First-principles data

| Crystal | Symmetry | Case | Method | Remark | Result | lab value |
|---|---|---|---|---|---|---|
| Cd4BeSe5 | I-4 | - | r²SCAN's bands fitted to HSE06's (with spin-orbit coupling) | - | bandgap of the input band structure (HSE06 with SOC) 1.84 eV | - |
| Mg6LuKS8 | P-3m1, no. 164 | temperature: 300 | Boltzmann equation in r²SCAN | - | Tr(κL)/3 at room temperature from DFT (r2SCAN) and the Boltzmann transport equation 9.78 W m-1 K-1; smallest principal value of the lattice thermal conductivity tensor at room temperature calculated with the r²SCAN functional 2.51 W m-1 K-1; ratio of the largest to the smallest principal lattice thermal conductivity at room temperature calculated with r2SCAN 5.3; average frequency-normalised phonon broadening at room temperature at the r2SCAN level 0.9 %; wave-like tunneling fraction of the lattice thermal conductivity at room temperature from the Boltzmann transport equation with r2SCAN 2.00 % | - |
| Al2O | Fm-3m | - | DFT (r2SCAN) | - | maximum on-site magnetic moment 0.51 μ_B; magnetization 0.26 T; magnitude of the spin polarisation of the Fermi-level density of states 38 %; FM stabilisation energy against the most favourable competing order 10 meV per magnetic atom | - |
| Ti4Li4O7N | Pmm2, no. 25 | - | DFT (r2SCAN) | - | calculated density 4.09 g cm⁻³; atomization energy per atom 5.81 eV atom⁻¹; electronic density of states at the Fermi level N(EF) 0.15 per eV per atom | - |
| Re2WTe4 | P-1, no. 2 | temperature: 600, bands: hse06, carriers: electrons, doping: 19 | AMSET without the carriers' screening of phonons (r²SCAN's bands fitted to HSE06's, with spin-orbit coupling) | - | μn at 600 K from AMSET 92 cm²/Vs; AMSET electron mobility along the second-best axis at 600 K 107 cm²/Vs; Fröhlich scattering fraction for electrons in the impurity-free crystal at 600 K 81 %; electron POP scattering rate at 600 K (undoped crystal) 12.7 per ps; AMSET carrier mobility at an n-type doping level of 10¹⁹ cm⁻³ and T = 600 K 48 cm²/Vs; σ (AMSET, ne = 10¹⁹ cm⁻³, T = 600 K) 77 S/cm | - |
| Nb4C3O2 | R-3m, no. 166 | - | DFT (r2SCAN) | - | shear modulus of elasticity 88 GPa; Young's modulus (Y) 211 GPa | - |
| ZrCd | P4/mmm | - | DFT (r2SCAN) | - | V/N 22 Å³/atom | - |
| PoTe | P3221, no. 154 | (11-20)-oriented surface | r²SCAN+rVV10 | - | surface energy σ 0.3 J/m² | - |
| WB2S4 | P3, no. 143 | (0001)-oriented surface | r²SCAN+rVV10 | - | surface energy σ 0.1 J/m² | - |
| Zn3CdTe4 | P-43m, no. 215 | (3 1 0)-oriented surface | DFT (r2SCAN) | perhaps lowered by a distortion | surface energy σ 0.4 J/m² | - |
| SnMgAg2S4 | I-4, no. 82 | temperature: 300 | Boltzmann equation in r²SCAN+rVV10 | - | Tr(κL)/3 at room temperature from DFT (r2SCAN) and the Boltzmann transport equation 0.60 W m-1 K-1; minimum over directions of the lattice thermal conductivity κl at room temperature from r2SCAN Boltzmann transport 0.55 W m-1 K-1; anisotropy factor κ_lat(max)/κ_lat(min) at room temperature from the BTE with the r2SCAN meta-GGA 1.12; mean phonon Γ/ω (r2SCAN+vdW, 300 K) 5.1 %; wave-like tunneling fraction of the lattice thermal conductivity at room temperature from the Boltzmann transport equation with r2SCAN 21.79 % | - |
| FeCrB4 | Pmmn, no. 59 | - | DFT (r2SCAN) | - | bulk elastic modulus 271 GPa | - |
| TiHf3Pb4O12 | R3, no. 146 | - | r²SCAN with the gap of HSE06, with independent particles | - | highest principal refractive index n_max (532 nm) 2.46 | - |
| vysotskite (palladium monosulfide) | - | - | an optimally tuned hybrid with spin-orbit coupling | - | calculated band gap Eg 0.6 eV | band gap = 1.6 eV |
| In2CdGeN4 | I-42m, no. 121 | temperature: 300, grain: 20, mass of: Ge, mass: 114.8 | Boltzmann equation in r²SCAN+rVV10, with Ge's mass set to 114.8 | - | orientation-averaged phonon thermal conductivity at room temperature from the Boltzmann transport equation using r²SCAN and a modified mass for one element 39.62 W m-1 K-1; largest principal value of the r2SCAN BTE lattice thermal conductivity tensor at room temperature with the mass of one element artificially altered 40.36 W m-1 K-1; r2SCAN BTE phonon thermal conductivity κph in the direction of poorest heat conduction at room temperature, with one element assigned a different mass 38.14 W m-1 K-1; κL,max/κL,min at room temperature (r²SCAN, BTE, mass of one element modified) 1.06; orientationally averaged lattice thermal conductivity κl at room temperature with monoisotopic elements and mass substitution on one species (Peierls–Boltzmann equation, r2SCAN) 41.83 W m-1 K-1; r²SCAN BTE mode-averaged phonon linewidth normalized by frequency at room temperature with mass substitution on one element 0.40 % | - |
| PtLi2Ge3 | P63/mmc, no. 194 | - | DFT (r2SCAN) | - | V/N 17 Å³/atom | - |